Simulation summary

MgP2O6 in C2/c, p-type carriers
functional: r²SCAN with spin–orbit coupling
Seebeck coefficient at 600 K (doping 1e+18 per cm³): 760 μV/K
Seebeck coefficient at 600 K (doping 1e+19 per cm³): 562 μV/K
Seebeck coefficient at 600 K (doping 1e+20 per cm³): 363 μV/K
Seebeck coefficient at 600 K (doping 1e+21 per cm³): 160 μV/K

Mn3Co2O8 in Pmn2_1
functional: r²SCAN+U
nearest neighbours (Mn–O): 1.85 Å
nearest neighbours (Co–O): 1.93 Å